First-principles data

## one K atom on free-standing monolayer h-BN with a four-atom hole (one B and its three neighbours), at the transition state for passing through
r²SCAN+rVV10 results
deformation energy of the sheet: 0.80 eV